DFT results

Task: estimate the optB86b-vdW on r²SCAN geometries result for a Rh dopant on a N site (Rh_{N}) in MoN (Pnma) (remark: not checked against measurements; the perfect host can distort, which makes this less sure).
Answer: solution energy (against bulk Rh and N2) 5.85 eV

Q: What does optB86b-vdW on r²SCAN geometries give for an Ir dopant on a Ru site (Ir_{Ru}) in TiRu (Pm-3m) (remark: not checked against measurements)?
A: The solution energy (against bulk Ir and bulk Ru) is -0.41 eV.

Task: estimate the DFT-r2SCAN result for a Nb dopant on a Mo site (Nb_{Mo}) in AlMo3 (Pm-3n) (remark: not checked against measurements).
Answer: solution energy (against bulk Nb and bulk Mo) -0.19 eV

Task: estimate the PBEsol on rescaled r²SCAN geometries result for Br trapped at a vacancy of Ta in TaN (P-6m2) (Br next to 6 N and 7 Ta, including the vacancy's formation, Br taken from Br2 gas, removed Ta referred to the pure element) (remark: not checked against measurements).
Answer: solution energy (without zero-point energy) 7.36 eV and solution energy (with zero-point energy from r2SCAN) 7.39 eV

Task: estimate the RPBE on r²SCAN geometries result for a Hf dopant on a W site (Hf_{W}) in W2C (P-31m) (chemical-potential range limited by precipitation of the pure elements or by vacancies forming spontaneously, without other compounds as competing phases) (remark: not checked against measurements).
Answer: solution energy (W-rich, Hf from bulk Hf) -1.35 eV and solution energy (C-rich, Hf from bulk Hf) -1.40 eV

Task: estimate the DFT-r2SCAN result for Ni at an interstitial site (Ni_{i}) in NbN (P-6m2) (remark: not checked against measurements).
Answer: solution energy (against bulk Ni) 5.89 eV

Task: estimate the r²SCAN+rVV10 on rescaled r²SCAN geometries result for interstitial N in TiSi2 (Cmcm) (most stable site, N next to 3 Si and 2 Ti, N taken from N2 gas) (remark: not checked against measurements).
Answer: solution energy (without zero-point energy) 1.02 eV and solution energy (with zero-point energy from r2SCAN) 1.06 eV

Task: estimate the PBEsol on r²SCAN geometries result for Zn on C's site in ZrC (Fm-3m) (remark: not checked against measurements).
Answer: solution energy (against bulk Zn and diamond) 2.96 eV

Q: What does PBEsol on r²SCAN geometries give for an added La atom in a-Ru70Ta30 (relaxed from the largest voids, site-averaged) (remark: not checked against measurements; a learned potential made the glass)?
A: The solution energy (against bulk La) is 1.00 eV and the solution energy at the easiest hop's saddle (against bulk La) is 3.42 eV.

Task: estimate the RPBE on rescaled r²SCAN geometries result for He at a vacancy trap on the N sublattice of AlTiN2 (I4_1/amd) (He with 2 Ti, 1 Al, 3 N neighbours, energy includes forming the N vacancy, reference states He gas for the impurity and pure N for the removed atom) (remark: not checked against measurements).
Answer: solution energy (without zero-point energy) 6.90 eV and solution energy (with zero-point energy from r2SCAN) 7.02 eV

Q: What does PBEsol on rescaled r²SCAN geometries give for F at a vacancy trap on the Al sublattice of AlTi2C (P6_3/mmc) (F coordinated by 3 Ti, vacancy formation energy included, F from HF releasing H2, removed Al referenced to elemental Al) (remark: not checked against measurements)?
A: The solution energy (without zero-point energy) is 1.15 eV and the solution energy (with zero-point energy from r2SCAN) is 1.09 eV.

Task: estimate the PBEsol on rescaled r²SCAN geometries result for Ar at a vacancy trap on the Rh sublattice of AlRh (Pm-3m) (8 Al and 6 Rh around Ar, counting the energy to form the vacancy, Ar dissolved from its own gas, removed Rh placed in a pure Rh reservoir) (remark: not checked against measurements).
Answer: solution energy (without zero-point energy) 8.34 eV and solution energy (with zero-point energy from r2SCAN) 8.38 eV

Q: What does DFT-r2SCAN give for an extra Rh atom in amorphous silicon oxycarbide with 9% C and no H (charge 0, mean over cells' lowest sites) (remark: not checked against measurements; the glass is a bond-switching model)?
A: The solution energy (against bulk Rh) is 2.67 eV and the solution energy (against a free Rh atom) is -2.73 eV.

Task: estimate the rev-vdW-DF2 on r²SCAN+rVV10 geometries result for one He atom in a-GeSe2 (most stable location in one simulation box, center-to-nearest-atom distance in undisturbed glass: 3.45 Å, shortest contact: He···Se 3.47 Å) (remark: not checked against measurements; a learned potential made the glass).
Answer: solution energy (from the free gas, negative if bound) -0.03 eV

Task: estimate the DFT-r2SCAN result for an extra Sb atom in amorphous Ru72B28 (relaxed from the largest voids, mean over sites) (remark: not checked against measurements; a learned potential made the glass).
Answer: solution energy (against bulk Sb) 1.22 eV

Q: What does optB86b-vdW on r²SCAN geometries give for a vanadium dopant on a Cu site in Al2Cu (I4/mcm) (chemical-potential range limited by precipitation of the pure elements or by vacancies forming spontaneously, without other compounds as competing phases) (remark: not checked against measurements)?
A: The solution energy (Cu-rich, V from bulk V) is 1.14 eV and the solution energy (Al-rich, V from bulk V) is 0.66 eV.

Task: estimate the rev-vdW-DF2 on r²SCAN+rVV10 geometries result for one Ar atom in amorphous As2Se3 (at one cell's lowest site, centred 2.79 Å from the nearest atom of the undisturbed glass, closest contact Ar to Se 3.57 Å) (remark: not checked against measurements; a learned potential made the glass).
Answer: solution energy (from the free gas, negative if bound) -0.13 eV

Q: What does PBE0-D3(BJ) on r²SCAN+rVV10 geometries give for one H2 molecule in a-MgAl2O4 (most stable location in one simulation box, center-to-nearest-atom distance in undisturbed glass: 2.34 Å, shortest contact: H···O 2.23 Å) (remark: not checked against measurements; a learned potential made the glass)?
A: The solution energy (from the free gas, negative if bound) is -0.12 eV.

Q: What does PBEsol on r²SCAN geometries give for an Au dopant on an Al site (Au_{Al}) in AlSc (Pm-3m) (chemical-potential range limited by precipitation of the pure elements or by vacancies forming spontaneously, without other compounds as competing phases) (remark: not checked against measurements)?
A: The solution energy (Sc-rich, Au from bulk Au) is -1.35 eV and the solution energy (Al-rich, Au from bulk Au) is -0.42 eV.

Task: estimate the PBEsol on r²SCAN geometries result for an added Nb atom in a-TaB2 (relaxed from the largest voids, site-averaged) (remark: not checked against measurements; a learned potential made the glass).
Answer: solution energy (against bulk Nb) -0.50 eV

Task: estimate the optB86b-vdW on r²SCAN geometries result for interstitial Os in Mo3Si (Pm-3n) (remark: not checked against measurements; a lower, disordered structure isn't counted; it pushes an atom of Si off its site).
Answer: solution energy (against bulk Os) 6.68 eV

Task: estimate the DFT-r2SCAN result for an extra Ni atom in amorphous La2Si2O7 (charge 0, mean over cells' lowest sites) (remark: not checked against measurements; a learned potential made the glass).
Answer: solution energy (against bulk Ni) 1.65 eV and solution energy (against a free Ni atom) -2.94 eV

Q: What does DD-PBE0 on r²SCAN geometries give for an extra Sc atom in fluorosilicate glass (SiOF) with 7% F (charge +2, Fermi level at the gap centre, ⟨lowest-energy site⟩ averaged over the simulation cells) (remark: not checked against measurements; the glass is a bond-switching model)?
A: The solution energy (against a free Sc atom) is -4.81 eV.

Task: estimate the RPBE on r²SCAN geometries result for a Cu dopant on a Nb site (Cu_{Nb}) in NbSi2 (P6_222) (chemical-potential range limited by precipitation of the pure elements or by vacancies forming spontaneously, without other compounds as competing phases) (remark: not checked against measurements).
Answer: solution energy (Nb-rich, Cu from bulk Cu) 3.19 eV and solution energy (Si-rich, Cu from bulk Cu) 1.61 eV

Q: What does PBEsol on rescaled r²SCAN geometries give for P at an interstitial site (P_{i}) in Ti2N (P4_2/mnm) (most stable site, P replaces N and kicks it off its lattice site, P bonded to 6 Ti, displaced N off-lattice, P from PH3 releasing H2) (remark: not checked against measurements; the lowest interstitial has a host atom off its site, which may take a high barrier to reach; in the undisturbed crystal it would dissolve less, bind to vacancies more strongly and perhaps move faster)?
A: The solution energy (without zero-point energy) is 0.60 eV and the solution energy (with zero-point energy from r2SCAN) is 0.45 eV.

Task: estimate the HSE06 on r²SCAN geometries result for an Rh atom added to borophosphosilicate glass (3 B : 2 P : 14 Si) (charge +2, Fermi level at the gap centre, ⟨lowest-energy site⟩ averaged over the simulation cells) (remark: not checked against measurements; the glass is a bond-switching model).
Answer: solution energy (against a free Rh atom) -0.14 eV

Q: What does optB86b-vdW on r²SCAN geometries give for a Rh dopant on a Nb site (Rh_{Nb}) in Al3Nb (I4/mmm) (chemical-potential range limited by precipitation of the pure elements or by vacancies forming spontaneously, without other compounds as competing phases) (remark: not checked against measurements)?
A: The solution energy (Nb-rich, Rh from bulk Rh) is 0.14 eV and the solution energy (Al-rich, Rh from bulk Rh) is -1.54 eV.

Q: What does optB86b-vdW on r²SCAN geometries give for an Ag dopant on a Ni site (Ag_{Ni}) in NiSi2 (Fm-3m) (chemical-potential range limited by precipitation of the pure elements or by vacancies forming spontaneously, without other compounds as competing phases) (remark: not checked against measurements)?
A: The solution energy (Ni-rich, Ag from bulk Ag) is 3.40 eV and the solution energy (Si-rich, Ag from bulk Ag) is 2.41 eV.

Task: estimate the HSE06 on r²SCAN geometries result for an added Rh atom in a-GeSe (charge +2, Fermi level at the gap centre, ⟨lowest-energy site⟩ averaged over the simulation cells) (remark: not checked against measurements; a learned potential made the glass).
Answer: solution energy (against a free Rh atom) -5.17 eV

Q: What does RPBE on r²SCAN geometries give for a Be dopant on an Al site (Be_{Al}) in Al3Ni2 (P-3m1) (most favorable crystallographically distinct site) (remark: not checked against measurements)?
A: The solution energy (against bulk Be and bulk Al) is 0.89 eV.

Q: What does PBEsol on rescaled r²SCAN geometries give for Br at a vacancy trap on the Si sublattice of NiSi (Pnma) (Br neighboring 6 Ni and 2 Si, vacancy creation included, reference states: Br2(g) for added Br, elemental silicon for removed Si) (remark: not checked against measurements)?
A: The solution energy (without zero-point energy) is 3.07 eV and the solution energy (with zero-point energy from r2SCAN) is 3.10 eV.

Q: What does optB86b-vdW on r²SCAN geometries give for a Ni dopant on a P site (Ni_{P}) in MoP (P-6m2) (remark: not checked against measurements)?
A: The solution energy (against bulk Ni and bulk P) is 2.46 eV.